We ran DFT-r2SCAN on orthorhombic Mo$_{3}$Sc$_{2}$O$_{12}$ and found that its volume per atom is 18.1 Å³ per atom. We ran r2SCAN+rVV10 on a (10$\bar{1}$0) slab of Ru$_{3}$ThSi$_{2}$ in P6/mmm and found that its surface energy σ is 2.53 J/m^2. When laurionite-type BaOHI is calculated with r2SCAN+rVV10, the STH level depth is 1.69 eV and the hole self-trapping energy is 0.57 eV. When the (111) surface of Heusler Rh2ZrSn in Fm-3m is calculated with DFT-r2SCAN, the work function φ is 4.72 eV. When RbBaScGe2O7 in P21/m is calculated with DFT-r2SCAN, the volume per atom is 15.1 Å³ per atom. When Ni4Sb3Te3 in Pm is calculated with DFT-r2SCAN, the formation enthalpy is -0.23 eV atom⁻¹. When Pd$_{4}$Nd$_{8}$PbBa$_{3}$O$_{20}$ in P1 is calculated with DFT-r2SCAN, the mass density is 7.72 g/cm³ and the energy relative to competing phases is 21 meV per atom. We ran evGW0 on TiSr$_{2}$GeO$_{6}$ in Fm$\bar{3}$m and found that its theoretical energy band gap is 5.34 eV. We ran PET-MAD on the (001) surface of Y6FeSb2 in Pmm2 and found that its E$_{TS}$ for N$_{2}$ dissociation (relaxed and evaluated with an ML potential) is -2.40 eV, its non-dissociative N$_{2}$ adsorption energy for structures optimised and evaluated with a machine-learning interatomic potential is -3.20 eV and its dissociative adsorption energy of N$_{2}$ with fragments on neighboring sites, relaxed and evaluated with a machine-learned potential is -4.39 eV. When SnZrS$_{4}$ in P2/m is calculated with HSE06+D3, the volume per atom is 21.7 Å³ per atom. We ran VASP (PBEsol, Makov-Payne) on threefold vacancy beside Mg in HfO2 at Δμ(O) = −4.5 eV (remark: Fermi level 2 eV below the conduction edge) and found that its energy cost of forming the defect is 2.07 eV. We ran DFT-r2SCAN on NaScO2 in P63/mmc and found that its mass density is 3.53 g/cm³, its energy relative to competing phases is 18 meV per atom and its cohesive energy E$_{c}$ is 5.79 eV atom⁻¹.